Simulation summary

| crystal | space group | system | theory | p-projected spin magnetization within the atom's PAW sphere [electrons] |
|---|---|---|---|---|
| monoclinic ZrO2 | P2_1/c | nearest-neighbor F_O–Ti_Zr pair, charge -1, spin 1, on the O site with 3 Zr at a mean 2.09 Å, about C1 symmetry, nucleus: O with 2 Zr at 1.99 to 2.07 Å and 1 Ti at 2.14 Å, 2.14 Å from the atom with the most spin | HSE06 | -0.003 |